Calculated properties

AlMe3 adsorbed on fluorinated wurtzite ZnO(0001), with 5.6 bridging F per nm² (coverage 0.92 per nm², reacted: split into AlC2H6 (on F and Zn) and CH3 (on Zn), 1 Al-C bond opened) was studied in RPBE-D3//r2SCAN+rVV10 (remark: not checked against measurements; the slab has an unscreened polarization field; counts from the monomer, though the vapour can be largely dimers; other products may be lower), where its ΔE_ads, reactive, from the gas phase (exothermic < 0) equals -3.01 eV.
Within RPBE on r2SCAN+rVV10 geometries, one Mn atom on free-standing pristine monolayer 1H-WS2 (remark: not checked against measurements; assumes that the spin changes freely) is found to have a through-plane migration barrier across the sheet from the landing site of 2.49 eV.
The etch step (*Si)SiCl3 + *Ge-Cl → *Si-*Ge + SiCl4(g) (SiCl4 leaving, with a neighbour's Cl; once the site has reacted with 2 Cl2) on Si0.5Ge0.5(100)(2×1) with one Cl per dimer atom (1.22 nm² surface cell) was studied in transition-state theory on rev-vdW-DF2//r2SCAN+rVV10 (remark: r2SCAN+rVV10 missed its lab check on barriers; includes the strain of a crowded layer; one random arrangement of the alloy), where its log10 of the rate constant of the barrier-crossing step at 25 °C, with k in s⁻¹ equals 6.1, its log10 of the rate constant of the barrier-crossing step at 250 °C, with k in s⁻¹ equals 9.1 and its log10 of the rate constant of the barrier-crossing step at 600 °C, with k in s⁻¹ equals 10.6.
Within r²SCAN, C_As at the (111) CTB in indium(III) arsenide in F-43m (rotational twin, defect charge q = -1) is found to have a QTAIM charge of C in the site adjacent to the fault plane of -1.36 e, a nearest-neighbour distance of C at the site closest to the fault plane of 2.235 Å, a QTAIM charge of C at a site remote from the fault of -1.35 e and a distance between C and its closest neighboring atom, far from the fault of 2.236 Å.